Calculated properties

HfTa5C6 in P-3m1
functional: DFT (r2SCAN)
near-Fermi-level density of states (DOS, window half-width ≈ 0.4 eV): 0.283 states/eV per atom

hexagonal Bi2ZnAlCu12 in P-6m2, No. 187, -0.8% strain applied along the [11-20] axis
functional: DFT (r2SCAN)
near-Fermi-level density of states (DOS, window half-width ≈ 0.4 eV): 0.301 states/eV per atom

orthorhombic WGeSi in Ibam, No. 72, +2.4% strain along [010], no Poisson relaxation
functional: DFT-PBE
near-Fermi-level density of states (DOS, window half-width ≈ 0.4 eV): 0.193 states/eV per atom

γ-Nb5Si3, at p = 6 GPa
functional: optB88-vdW
near-Fermi-level density of states (DOS, window half-width ≈ 0.4 eV): 0.690 states/eV per atom

monoclinic Nb2TiZr3N6 in Pm, No. 6
functional: DFT-PBE
near-Fermi-level density of states (DOS, window half-width ≈ 0.4 eV): 0.385 states/eV per atom

Ti3CN2 in Fmmm
functional: rSCAN
near-Fermi-level density of states (DOS, window half-width ≈ 0.4 eV): 0.333 states/eV per atom

Mo in I4/mmm
functional: DFT (LDA)
near-Fermi-level density of states (DOS, window half-width ≈ 0.4 eV): 0.941 states/eV per atom

MnFe2Pd4Ni5 in Pmm2, +2.4% biaxial strain in the (100) plane
functional: WC
near-Fermi-level density of states (DOS, window half-width ≈ 0.4 eV): 0.778 states/eV per atom
spin polarisation in the vicinity of the Fermi level: -42.36 %
maximum spin magnetic moment on a single atom: 3.687 μ_B

trigonal Sb3AlB2P6 in P31m, No. 157
functional: DFT-PBE
near-Fermi-level density of states (DOS, window half-width ≈ 0.4 eV): 0.218 states/eV per atom

Ta3MoS7Se in P3m1
functional: SCAN
remark: doubtful
near-Fermi-level density of states (DOS, window half-width ≈ 0.4 eV): 0.464 states/eV per atom

orthorhombic Ti2Zr3HfN6 in Amm2, No. 38, biaxial ε∥ = +3%, (001) plane
functional: TPSS
near-Fermi-level density of states (DOS, window half-width ≈ 0.4 eV): 0.396 states/eV per atom

trigonal NbSi7C8 in P3m1, No. 156
functional: DFT (LDA)
near-Fermi-level density of states (DOS, window half-width ≈ 0.4 eV): 0.132 states/eV per atom

rhombohedral FeCo in R-3m, No. 166
functional: DFT-PBE
near-Fermi-level density of states (DOS, window half-width ≈ 0.4 eV): 1.162 states/eV per atom
spin polarisation in the vicinity of the Fermi level: -46.67 %
maximum spin magnetic moment on a single atom: 2.550 μ_B
experiment: Fe0.5Co0.5 (B2, Pm-3m): ordered moment = 3 μB (for Fe, ordered alloy, approximate value, polarised neutron diffraction)

trigonal Ta2ZrC3 in P-3m1, No. 164
functional: rev-vdW-DF2
near-Fermi-level density of states (DOS, window half-width ≈ 0.4 eV): 0.285 states/eV per atom

tetragonal Cr2WNbN2 in P4/nmm, No. 129, P4/nmm ordered phase, 0% dissimilar pairs
functional: DFT-PBE
near-Fermi-level density of states (DOS, window half-width ≈ 0.4 eV): 0.470 states/eV per atom
total energy with respect to the P4/nmm configuration with 50% unlike-atom pairs: 0.646 meV/atom

trigonal Bi2Se in P-3m1, No. 164, biaxial ε∥ = +3%, (10-10) plane
functional: DFT (r2SCAN)
remark: doubtful
near-Fermi-level density of states (DOS, window half-width ≈ 0.4 eV): 0.432 states/eV per atom
energy difference ΔE with respect to the unstrained lattice: 8.815 meV/atom

Hf3TiSe8 in C2/m, +4.5% shear strain between [100] and [010]
functional: PBE+D3(BJ)
near-Fermi-level density of states (DOS, window half-width ≈ 0.4 eV): 0.185 states/eV per atom
energy difference ΔE with respect to the unstrained lattice: 2.261 meV/atom
tangential stress: 0.682 GPa

tetragonal ZnCuO2 in P-4m2, No. 115
functional: DFT-PBE
near-Fermi-level density of states (DOS, window half-width ≈ 0.4 eV): 0.615 states/eV per atom
spin polarisation in the vicinity of the Fermi level: -50.20 %
maximum spin magnetic moment on a single atom: 0.540 μ_B

monoclinic W3NbS3Se5 in Cm, No. 8
functional: GFN1-xTB (tight binding)
near-Fermi-level density of states (DOS, window half-width ≈ 0.4 eV): 0.303 states/eV per atom

trigonal ReMo2WS8 in P3m1, No. 156, +1.5% [1-100]/[11-20] shear strain
functional: GFN1-xTB (tight binding)
near-Fermi-level density of states (DOS, window half-width ≈ 0.4 eV): 0.288 states/eV per atom

Si2CGe in Cm, +2.4% uniaxial strain along [100], other dimensions held
functional: DFT (LDA)
near-Fermi-level density of states (DOS, window half-width ≈ 0.4 eV): 0.150 states/eV per atom
energy difference ΔE with respect to the unstrained lattice: 6.880 meV/atom
applied uniaxial stress (σ > 0 for tension): 5.969 GPa

tetragonal Ti11MgSi8 in P4/m, No. 83
functional: DFT-PBEsol
near-Fermi-level density of states (DOS, window half-width ≈ 0.4 eV): 0.751 states/eV per atom

orthorhombic MoO2 in Pbcn, No. 60, at p = 5 GPa
functional: DFT-PBE
near-Fermi-level density of states (DOS, window half-width ≈ 0.4 eV): 0.379 states/eV per atom
relative enthalpy ΔH (vs. rutile phase): -156.2 meV/atom

monoclinic Nb2HfC3 in C2/m, No. 12, C2/m ordered phase, 39% dissimilar pairs
functional: LDA (VWN)
near-Fermi-level density of states (DOS, window half-width ≈ 0.4 eV): 0.315 states/eV per atom

monoclinic SnRe2WTe8 in Pm, No. 6, at p = 4 GPa
functional: DFT-PBEsol
near-Fermi-level density of states (DOS, window half-width ≈ 0.4 eV): 0.602 states/eV per atom

orthorhombic NiCo8Nb2Ta in Pmm2, No. 25
functional: DFT-PBEsol
remark: doubtful
near-Fermi-level density of states (DOS, window half-width ≈ 0.4 eV): 0.903 states/eV per atom
spin polarisation in the vicinity of the Fermi level: -32.43 %

γ-Ta5Si3
functional: DFT (r2SCAN)
near-Fermi-level density of states (DOS, window half-width ≈ 0.4 eV): 0.572 states/eV per atom

hexagonal V3Na2S6Te in P-62m, No. 189, +3.38% [0001]/[1-100] shear strain
functional: LAK
near-Fermi-level density of states (DOS, window half-width ≈ 0.4 eV): 0.419 states/eV per atom

monoclinic Al7GaAs8 in C2/m, No. 12, -1.5% strain applied along the [100] axis
functional: DFT-PBEsol
near-Fermi-level density of states (DOS, window half-width ≈ 0.4 eV): 0.229 states/eV per atom
energy difference ΔE with respect to the unstrained lattice: 1.814 meV/atom
applied uniaxial stress (σ > 0 for tension): -2.184 GPa

HfZr5N6 in P-6m2, +1.2% biaxial strain in the (10-10) plane
functional: DFT-PBEsol
near-Fermi-level density of states (DOS, window half-width ≈ 0.4 eV): 0.282 states/eV per atom
energy difference ΔE with respect to the unstrained lattice: 5.833 meV/atom
average in-plane normal stress (+ tensile, − compressive): 6.705 GPa

W3N8 in Cmmm, +1% biaxial strain in the (100) plane, other dimensions held
functional: DFT-PBE
near-Fermi-level density of states (DOS, window half-width ≈ 0.4 eV): 0.800 states/eV per atom
energy difference ΔE with respect to the unstrained lattice: 3.855 meV/atom
average in-plane normal stress (+ tensile, − compressive): 5.263 GPa

orthorhombic VTa2Ti3N6 in Amm2, No. 38
functional: DFT (LDA)
near-Fermi-level density of states (DOS, window half-width ≈ 0.4 eV): 0.454 states/eV per atom